Simulation summary

We ran hybrid DFT (HSE06) on K2LiCoH6 in Fm-3m and found that its computed minimum vertical gap between the valence and conduction bands is 4.15 eV.